Simulation summary

| Formula | Symmetry | Case | Functional | Result |
|---|---|---|---|---|
| VHfCN | P4/nmm | - | BEEF-vdW | heat of formation -1.1 eV atom⁻¹ |
| Ca₂MgNSb | P4/mmm | - | PET-OMAD-S (machine-learned potential) | cell volume per atom 20 Å^3/atom |
| ScPt2Zn3 | P6/mmm | +0.5% biaxial strain in the (0001) plane | GGA-PBEsol | cell volume per atom 16 Å^3/atom |
| La₃GaO (lanthanum gallium oxide) | P4/mmm | - | vdW-DF-cx | heat of formation -1.4 eV atom⁻¹ |
| InScO₂ (indium scandium oxide) | C2/m | - | GGA-PBEsol | cell volume per atom 15 Å^3/atom |
| zinc tin trioxide (ZnSnO₃) | C2/m | - | GGA-PBEsol | Debye temperature derived from elastic moduli 396.8 K |
| Cd₂Hg₄STe₅ | P3m1 | +1.5% uniaxial strain along [1-100] | r²SCAN | mean transverse strain ε_trans -0.537 % |
| ThTeF2 | Pmmn | -1.6% uniaxial strain along [001] | PET-OMat-S (machine-learned potential) | minimum optical phonon frequency ω_min at the Γ point (imaginary modes negative) 55.97 cm-1 |